First-principles data

collision-limit rate theory on r2SCAN-D4//ωB97X-D3(BJ) gives the gas-phase protolysis Sc(NH2)2Cl + NH3 → Sc(NH2)3 + HCl (remark: the same calculation in ωB97M-V missed its lab check on rates; no saddle was found, and the real rate may be far lower; the pair may be trapped as a complex) a log10 of an upper bound on the rate constant in cm³ molecule⁻¹ s⁻¹ (100 °C, high-pressure limit) of -27.4, a log10 of an upper bound on the rate constant in cm³ molecule⁻¹ s⁻¹ (200 °C, high-pressure limit) of -23.6, a log10 of an upper bound on the rate constant in cm³ molecule⁻¹ s⁻¹ (300 °C, high-pressure limit) of -21.0 and a log10 of an upper bound on the rate constant in cm³ molecule⁻¹ s⁻¹ (400 °C, high-pressure limit) of -19.2. collision-limit rate theory on PW6B95-D3(BJ)//ωB97X-D3(BJ) gives the vapor-phase conversion of WH3Cl2 and BH3 into WH4Cl and BH2Cl by exchange of ligands (remark: not checked against measurements; no saddle was found, and the real rate may be far lower; the pair may be trapped as a complex; strong spin-orbit coupling is left out) a log10 of an upper bound on the rate constant in cm³ molecule⁻¹ s⁻¹ (100 °C, high-pressure limit) of -16.0, a log10 of an upper bound on the rate constant in cm³ molecule⁻¹ s⁻¹ (200 °C, high-pressure limit) of -14.4, a log10 of an upper bound on the rate constant in cm³ molecule⁻¹ s⁻¹ (300 °C, high-pressure limit) of -13.3 and a log10 of an upper bound on the rate constant in cm³ molecule⁻¹ s⁻¹ (400 °C, high-pressure limit) of -12.5.